Br6 Ca1 Cs2 Sr1 in Fm-3m, no. 225
functional: PBEsol
νH: 0.304
longitudinal sound velocity vl (polycrystalline): 2.955 km s⁻¹
vt (polycrystal): 1.568 km s⁻¹
θD from the mean sound velocity: 154.6 K

C1 Cu3 In1 in Pm-3m, no. 221
functional: PBEsol
νH: 0.362
longitudinal sound velocity vl (polycrystalline): 4.920 km s⁻¹
vt (polycrystal): 2.290 km s⁻¹
θD from the mean sound velocity: 329.9 K

O8 Si1 Sn6 in F-43m, no. 216
functional: PBEsol
νH: 0.285
longitudinal sound velocity vl (polycrystalline): 3.657 km s⁻¹
vt (polycrystal): 2.005 km s⁻¹
θD from the mean sound velocity: 253.2 K

Ir1 O4 Ru1 in Cmmm, no. 65, 1/1 superlattice
functional: PBEsol
νH: 0.341
longitudinal sound velocity vl (polycrystalline): 6.736 km s⁻¹
vt (polycrystal): 3.307 km s⁻¹
θD from the mean sound velocity: 506.7 K

HfTi2In in Pmmm
functional: PBEsol
νH: 0.317
longitudinal sound velocity vl (polycrystalline): 4.419 km s⁻¹
vt (polycrystal): 2.287 km s⁻¹
θD from the mean sound velocity: 287.0 K

Cd1 O6 Ra2 Se1 in Fm-3m, no. 225
functional: HSE06
νH: 0.300
longitudinal sound velocity vl (polycrystalline): 4.753 km s⁻¹
vt (polycrystal): 2.541 km s⁻¹
θD from the mean sound velocity: 349.3 K